Calculated properties

compound	symmetry	theory	NaH$_{4}$AsO$_{5}$–NaH$_{4}$PO$_{5}$ mixing energy (P21/m endmembers as reference) [meV per atom]
Na$_{2}$H$_{8}$AsPO$_{10}$	Pm	PBEsol	0.718